Computed values

Compound & Space group & Case & observed & Method & Remark & Result \\
\hline
rhombohedral ordered LiTa0.5Nb0.5O3 & #148 & +2.4% (0001) biaxial strain & - & MACE-MPA-0 (machine-learned potential) & - & volume per atom 11.4 Å^3/atom \\
Cd3PAs & Pmm2 & - & - & DFT (PBEsol) & - & N(E) within ~0.2 eV of EF 0.111 states/eV per atom \\
orthorhombic Cl4Li2Mn & #69 & +3% biaxial strain in (001), no Poisson relaxation & - & DFT (PBE) & doubtful & electron effective mass 8.49 mₑ \\
trigonal C3GeSn4 & #156 & - & - & revPBE & - & N(E) within ~0.2 eV of EF 0.232 states/eV per atom \\
cubic CoRu & #221 & - & - & DFT-LDA & - & magnetization M 0.76 μB/atom \\
Au3Pd4Sn2 & P-3m1 & on the lattice of Au3In4Sn2 & - & DFT (PBEsol) & - & N(E) within ~0.2 eV of EF 0.446 states/eV per atom \\
TiCuSb & P63/mmc & - & - & SevenNet-l3i5 (machine-learned potential) & - & elastic constant C44 43.66 GPa; Hill-averaged Poisson ratio 0.392; polycrystalline longitudinal sound velocity 4.780 km/s; transverse sound velocity vt of the polycrystalline aggregate 2.018 km/s; Debye characteristic temperature from elastic data 264.8 K \\
orthorhombic CdNiSn8 & #21 & - & - & r2SCAN meta-GGA & doubtful: it includes the strain energy of another functional's geometry & E_form 0.09 eV per atom \\
orthorhombic CaNb2O6Pb & #38 & uniaxially strained by -4.5% along [100], zero transverse strain & - & DFT (PBEsol) & - & mean distance to the closest neighbouring atom 2.082 Å; minimum distance from Ca to its nearest neighbors 2.482 Å; distance from Ca to its farthest first-shell neighbor 2.993 Å \\
Mg3Ir & P63/mmc & +4.5% biaxial strain in the (0001) plane, other dimensions held & - & DFT (PBEsol) & - & theoretical E_gap 0.00 eV \\
WRuO4 & Cmmm & at 8 GPa & - & DFT (PBEsol) & - & volume per atom 10.4 Å^3/atom \\
orthorhombic Ce2O6Zr & #71 & +1% (100) biaxial strain & - & DFT (PBE) & - & theoretical minimum direct energy gap 1.943 eV \\
PbTe & Fm-3m & at 4 GPa & PbTe (cubic, Fm-3m) at ambient pressure: band gap 0.29 eV (300 K) & DFT (PBE) & - & theoretical E_gap 0.53 eV \\
Pb2TaSnO6 & Fm-3m & - & - & MACE-MPA-0 (machine-learned potential) & - & volume per atom 14.2 Å^3/atom \\
orthorhombic CN2Ta2Ti & #38 & - & - & DFT-LDA & - & volume per atom 11.1 Å^3/atom \\
monoclinic FeMnO6P2 & #8 & using the MnFeAs2O6 cell parameters & - & PBEsol+U & - & magnetization M 0.90 μB/atom \\
tetragonal O6RuSr2Ti & #123 & - & - & DFT (PBE) & - & N(E) within ~0.2 eV of EF 0.387 states/eV per atom \\
rhombohedral C7GeSi6 & #160 & uniaxial strain ε = +0.5% along [11-20] & - & GFN1-xTB (tight binding) & doubtful & electron effective mass 0.52 mₑ \\
VWSi4 & Cmmm & -1% uniaxial strain along [100] & - & DFT (PBEsol) & - & N(E) within ~0.2 eV of EF 0.323 states/eV per atom; energy relative to the unstrained structure 1.858 meV atom⁻¹; stress along the uniaxial loading direction (positive for tension) -4.518 GPa \\
monoclinic C3SiTaTi7 & #8 & - & - & DFT (PBE) & - & volume per atom 14.9 Å^3/atom \\
CuAu-ordered CuInSe2 & - & - & - & vdW-DF2 & - & lowest q = 0 optical phonon frequency ν_opt (minus sign if imaginary) 48.30 1/cm \\
orthorhombic CoKO2 & #67 & +2% biaxial strain in (110), no Poisson relaxation & - & DFT (PBEsol) & doubtful & hole effective mass (harmonic mean over directions) 1.089 mₑ \\
monoclinic BiClMnS2 & #12 & +2% (001) biaxial strain & - & DFT (PBEsol) & - & lattice constant a 12.50 Å; lattice parameter b 3.911 Å; length of lattice vector c 9.045 Å; crystal density 5.461 g/cm³; mean distance to the closest neighbouring atom 2.545 Å; minimum distance from Bi to its nearest neighbors 2.624 Å \\
PbSi3C2Ge2 & P3m1 & - & - & MACE-MPA-0 (machine-learned potential) & - & volume per atom 16.7 Å^3/atom \\
Nd2CuO4 & I4/mmm & -0.75% uniaxial strain along [001] & unstrained Nd2CuO4 (T' (Nd2CuO4 type), I4/mmm): a = 3.945, c = 12.174 Å (polycrystal, oxygen content 3.95 by TGA, powder XRD); unstrained Nd2CuO4 (tetragonal, I4/mmm): density 7.3 g/cm³ & DFT-LDA & - & lattice constant a 3.860 Å; length of lattice vector c 11.51 Å; crystal density 8.052 g/cm³; mean distance to the closest neighbouring atom 2.128 Å; minimum distance from Cu to its nearest neighbors 1.930 Å; distance from Cu to its farthest first-shell neighbor 1.930 Å \\
monoclinic Co4FeO8Sb & #12 & - & - & PBE+U & - & volume per atom 11.5 Å^3/atom \\
orthorhombic O3PbTi & #38 & - & - & GW (G₀W₀@PBE) & - & theoretical E_gap 3.41 eV \\
Bi2O3 & Fd-3m & - & Bi2O3 (P21/c): formation enthalpy -570.7 kJ/mol (298 K) & MACE-MPA-0+D3(BJ) (machine-learned potential) & - & E_form -1.38 eV per atom \\
trigonal MoPtS4 & #164 & uniaxial strain ε = +2% along [0001] & - & PBE+D3(BJ) & - & theoretical E_gap 0.00 eV \\
tetragonal AlBiLaO6Sc & #85 & - & - & DFT (PBEsol) & - & electron effective mass 0.76 mₑ \\
tetragonal Hg3Se3SnTe & #99 & - & - & DFT-LDA & - & E_form -0.18 eV per atom \\
trigonal S6SnTaTi & #156 & - & - & PBE+D3(BJ) & - & E_form -1.01 eV per atom \\